Simulation summary

Calculations on interstitial O next to interstitial O in monoclinic HfO2 in P21/c (charge -1, spin 1/2, about C1 symmetry, nucleus: Hf with 8 O at 2.05 to 2.33 Å, 2.16 Å from the atom with the most spin) with hybrid DFT (HSE06) (remark: this charge is never the stable one; the isotropic part lacks core polarization) yield a hafnium-177 hyperfine interaction tensor eigenvalue closest to zero of -19.1 MHz, a ¹⁷⁷Hf HFC principal value A_ii (second largest in magnitude) of -20.2 MHz and a principal component of A(¹⁷⁷Hf) with the largest absolute value of -21.6 MHz. With hybrid DFT (HSE06), we obtain for the H–vacancy complex (H_i–V_O) in hafnium zirconium oxide (HfZrO4) in Pc (polar orthorhombic phase, Hf and Zr in alternate (001) planes, charge -2, spin 1/2, on the O site with 1 Hf and 2 Zr at a mean 2.11 Å, about C1 symmetry, nucleus: Hf with 1 H at 2.02 Å and 6 O at 2.03 to 2.19 Å, 3.7 Å from the atom with the most spin) (remark: hardly checked against measurements for such a metal; the isotropic part lacks core polarization) a hafnium-177 hyperfine interaction tensor eigenvalue closest to zero of 14.2 MHz, a ¹⁷⁷Hf HFC principal value A_ii (second largest in magnitude) of 14.8 MHz and a principal component of A(¹⁷⁷Hf) with the largest absolute value of 18.9 MHz.